formula, symmetry, case, method, remark, initial-state O 1s binding-energy shift from the perfect crystal (one atom 0.9 Å from the defect's centre) [eV], initial-state O 1s binding-energy shift from the perfect crystal (one atom 2.2 Å from the defect's centre) [eV], initial-state O 1s binding-energy shift from the perfect crystal (one atom 2.4 Å from the defect's centre) [eV], initial-state O 1s binding-energy shift from the perfect crystal (one atom 2.7 Å from the defect's centre) [eV], "initial-state O 1s binding-energy shift from the perfect crystal (one atom 3.1 Å from the defect's centre, the lower in value of 2 sorts there) [eV]", "initial-state O 1s binding-energy shift from the perfect crystal (one atom 3.1 Å from the defect's centre, the higher in value of 2 sorts there) [eV]"
monoclinic HfO2, P21/c, "Sn on Hf's site next to Sn on Hf's site, charge -2", r2SCAN, such values missed their lab check, -0.38, -0.22, -0.14, -0.80, -0.67, -0.21